Computed values

rev-vdW-DF2 predicts that Al(Me-amd)(CH3)2 adsorbed on Ru(10-11) (Me-amd: N,N'-dimethylacetamidinate) (remark: some starts fell apart, so it may be short-lived) has a shortest bond from adsorbate Al to surface Ru of 2.49 Å, a shortest bond from adsorbate C to surface Ru of 2.15 Å, a shortest bond from adsorbate H to surface Ru of 1.85 Å, a shortest bond from adsorbate N to surface Ru of 2.10 Å, a longest Al-C bond length within the adsorbate of 2.31 Å and a C-H bond length within the adsorbate of 1.18 Å. rev-vdW-DF2 gives Al(CH3CH(CH2)CH3)Cl2 adsorbed on Al-terminated RuAl(100) a shortest bond from adsorbate Al to surface Ru of 2.55 Å, a shortest bond from adsorbate Al to surface Al of 2.81 Å, a shortest bond from adsorbate Cl to surface Al of 2.38 Å, a Al-C bond length within the adsorbate of 1.99 Å, a longest C-C bond length within the adsorbate of 1.54 Å and a longest Al-Cl bond length within the adsorbate of 2.36 Å.